SevenNet-0 (machine-learned potential) gives the (110) surface of Cs2KCrBr6 in Fm-3m (11.8 Å film) a γ_surf of 0.1 J/m2.
HSE03 gives VZrS2Se2 in P-3m1 a largest local spin magnetic moment μ_spin of 1.364 Bohr magnetons.
HSE06 gives a (010) film of SrMg5In6 (about 7 Å thick ({110} on the underlying tetragonal axes), with Ga for the outermost In) a theoretical VBM–CBM gap of 0.0 eV.
r²SCAN gives cubic YAuAgAl in F-43m, cubic an a of 6.785 Å, a D_calc of 8.947 g cm⁻³, a mean nearest-neighbour distance of 2.938 Å and a shortest nearest-neighbor distance of 2.938 Å.
r²SCAN gives a neutral hafnium-on-nickel antisite defect (Hf(Ni)) in cubic HfPtNi4 in F-43m, cubic (24 atoms per supercell, pure elements as reference) an E_f of 0.3 eV.
DSH predicts that a neutral Tl-on-Ag antisite in Na2AgTlF6 in R3 (40-atom cell) has a theoretical widest gap in the density of states around EF of 5.600 eV and a theoretical energy separation between the highest filled and lowest empty states of 5.600 eV.
PBEsol predicts that the (110) surface of CoPt2Ge4 in C2/m (9.5 Å film) has a γ_surf of 1.3 J/m2.
PBEsol+SOC gives a (111)-oriented cubic UGe3 surface in Pm-3m, cubic (9.6-Å-thick slab) a work function Φ of 4.1 eV.